* clean Ru(0001) surface, Ru atom (in C14H17Ru; bonded to 10 C) of the adsorbed product of the step Ru(EtCp)2 → C14H17Ru* + H* (Ru(EtCp)2 dissociates at a C-H bond of an ethyl's CH3), at a coverage of 0.99/nm²: r2SCAN+rVV10 (remark: the product may have lower forms) d_min(Ru–C) 2.17 Å, d_max(Ru–C) 2.21 Å, vertical distance above the highest heavy atom of the adsorbate-free surface 4.2 Å